A (100)-oriented surface of SrSn2Te3 in Immm, No. 71 (9.1 Å thick film) was studied in r2SCAN+SOC, where its electron affinity (EA) equals 3.16 eV.

Within MS-PBEl, a (001)-oriented surface of calcium metavanadate in C2/c, No. 15 (5.6 Å thick film) is found to have an electron affinity (EA) of 5.10 eV.

A (100)-oriented surface of ZrNbNO3 in P21, No. 4 (10.0 Å thick film) was studied in OFR2, where its electron affinity (EA) equals 4.07 eV.

The (100) surface of KCO2H in Cmcm (11.7 Å film) was studied in LDA, where its electron affinity (EA) equals 3.16 eV.

A (100)-oriented surface of MgGaNO in Pca21, No. 29 (11.2 Å thick film) was studied in SOGGA, where its electron affinity (EA) equals 3.34 eV.

Within TASK, the (100) surface of GaAl2AsSb2 in I-4m2 (8.5 Å film) is found to have an electron affinity (EA) of 3.59 eV.

Within PBEsol, a (110)-oriented surface of lithium cyanide in Pnma, No. 62 (10.1 Å thick film) is found to have an electron affinity (EA) of 2.11 eV.

Within r2SCAN, the (11-20) surface of Al5P3AsSb in R3m (6.0 Å film) is found to have an electron affinity (EA) of 4.99 eV.

An atomically thin sheet of ordered Sb2S1.5Te1.5 in P2/m, No. 10 (thickness of 2 layers) was studied in LDA (remark: doubtful: the cells may differ in a second way, such as a distortion that only some of them made, so their differences needn't come from the stated change), where its electron affinity (EA) equals 5.04 eV.

Within HLE17, the (001) surface of HfS2 in Fd-3m (12.8 Å film) is found to have an electron affinity (EA) of 6.22 eV.

Within LDA, a (101)-oriented surface of TlSe-type thallium indium ditelluride in I4/mcm, No. 140 (8.1 Å thick film) is found to have an electron affinity (EA) of 4.20 eV.

Within PBEsol, a (11-20)-oriented surface of CaZnSbH in R-3m, No. 166 (6.5 Å thick film) is found to have an electron affinity (EA) of 3.60 eV.